Computed values

We ran r²SCAN+rVV10 shifted to the HSE06 gap on Na$_3$PaV$_2$Te$_6$ [C2/m] and found that its calculated onset above band gap is 0.17 eV, its onset of direct absorption at 10 per μm is 2.20 eV, its direct absorption at 589 nm is 3.7 per μm and its efficiency of an ideal solar cell 0.5 μm thick by direct absorption is 21.9 %.

We ran r²SCAN shifted to the HSE06 gap on CaMn$_2$As$_2$ [P$\bar{3}$m1] and found that its calculated onset above band gap is 1.15 eV, its onset of direct absorption at 10 per μm is 2.45 eV, its direct absorption at 589 nm is 0.00 per μm and its efficiency of an ideal solar cell 0.5 μm thick by direct absorption is 7.1 %.

When PdPtAgAl [P4mm] is calculated with r²SCAN, the field gradient Vzz (Al) is -0.94 ×10²¹ V/m², the field gradient's asymmetry (Al) is 0.00, the quadrupole coupling size (Al) is 3.34 MHz and the highest NQR line (Al) is 1.00 MHz.

When KCeCoS$_3$ [Cmcm] is calculated with r²SCAN, the volume is 25.2 Å³ per atom.

When KNa$_4$Cu$_3$F$_{12}$ [Im$\bar{3}$] is calculated with r²SCAN, the magnetisation is 0.090 T and the spin polarisation at Fermi level is 100 %.

We ran r²SCAN on WC-type ZrSe [P-6m2] and found that its shear modulus is 77.7 GPa, its Young's modulus is 193 GPa, its Poisson ratio is 0.24, its density is 7.02 g/cm³, its hydrostatic bulk modulus is 124 GPa and its universal anisotropy index is 0.79.

When Y$_3$Sc$_2$Zn$_3$ [Immm] is calculated with r²SCAN, the nearest neighbours (Sc–Zn) is 2.85 Å and the nearest neighbours (Y–Zn) is 3.08 Å.

When Y2PtZn5 [Cmcm] is calculated with r²SCAN, the unscreened plasma energy of free electrons is 3.83 eV, the least unscreened plasma energy over polarisations is 2.73 eV, the lowest plasmon is 13.11 eV, the plasmonic quality −ε1/ε2 at 633 nm is 1.1, the sunlight absorbed by an opaque piece is 30 % and the daylight through a 10 nm film is 34 %.

When C9H6CoN6O2 [C2/m] is calculated with r²SCAN+rVV10, the mean Bader charge (Co) is 1.40 e, the mean Bader charge (C) is 0.46 e, the mean Bader charge (O) is -1.26 e, the mean Bader charge (N) is -0.62 e and the mean Bader charge (H) is 0.12 e.

When K$_2$Cu(SeO$_3$)$_2$ [C2/m] is calculated with r²SCAN, the electron mass (along b) is 3.4 m_e.

When Sc$_2$ZrAlN [P4/mmm] is calculated with r²SCAN, the volume is 17.2 Å³ per atom.

We ran r²SCAN+U on FeIrO$_4$ [P2/c] and found that its nearest neighbours (Ir–O) is 1.91 Å and its nearest neighbours (Fe–O) is 1.98 Å.